DFT results

compound	theory	remark	net Bader charge of the adsorbate [e]	adsorption-induced work function shift Δφ for a surface area of 1.96 nm² per adsorbate [eV]	harmonic ν_max of the adsorbate [1/cm]
TaH(NH3)Cp2 adsorbed on N-terminated ε-TaN(10-11)	rev-vdW-DF2	an adsorbate's ring lies on the surface, and has nearly left its metal	-0.59	-1.02	3442